First-principles data

We ran r²SCAN+rVV10 on the band of the antisymmetric deformation of CH3 bonded to Ge (2 modes per cell) at the reacting site after the step SiH3CH3(g) → SiH3* + CH3* (at neighbouring atoms of two dimers in one row (bare Ge and bare Ge)) on otherwise hydrogen-saturated 2×1 silicon (001) surface (cell area 2.4 nm²) (remark: the product may have lower forms) and found that its intensity-weighted average harmonic wavenumber is 1441 cm^-1 and its harmonic frequency ω of the deuterated analog (D for H) is 1042 cm^-1.